inverse perovskite InSc3N, uniaxial [001] strain of +1.5% by MACE-MPA-0 (machine-learned potential) => energy relative to the unstrained cell 1.788 meV/atom, uniaxial stress, positive in tension 2.119 GPa
Ni8Y2SiGe [Immm], under biaxial strain of +2% in the (001) plane by PET-MAD-S 1.6 (machine-learned potential) => energy relative to the unstrained cell 9.017 meV/atom, mean in-plane stress, positive in tension 5.272 GPa
Ga4AuPt3Sr2 [P-4m2], under biaxial strain of -1% in the (001) plane by MACE-MPA-0 (machine-learned potential) => energy relative to the unstrained cell 0.660 meV/atom, mean in-plane stress, positive in tension -0.502 GPa
GaInCuAgSe4 [I-4], under biaxial strain of +2% in the (100) plane by PET-OMat-S (machine-learned potential) => energy relative to the unstrained cell 3.236 meV/atom, mean in-plane stress, positive in tension 1.000 GPa
Sn2CdPb2S5 [R-3m], under biaxial strain of +1% in the (0001) plane by r2SCAN meta-GGA => energy relative to the unstrained cell 1.295 meV/atom, mean in-plane stress, positive in tension 0.899 GPa
27H-silicon carbide, under uniaxial strain of +1% in the [11-20] direction, other dimensions fixed by DFT (PBEsol) => energy relative to the unstrained cell 1.567 meV/atom, uniaxial stress, positive in tension 4.816 GPa
Nb6Ta [I4/mmm], under biaxial strain of +2.4% in the (001) plane by r2SCAN meta-GGA (remark: doubtful) => energy relative to the unstrained cell 13.22 meV/atom
orthorhombic CoMnSi, under biaxial strain of +3% in the (001) plane by PET-OMat-S (machine-learned potential) => energy relative to the unstrained cell 16.99 meV/atom, mean in-plane stress, positive in tension 7.174 GPa